Computed values

PBE run on CsTlF4 (space group P4/mmm) finished: ΔHf = -2.2 eV atom⁻¹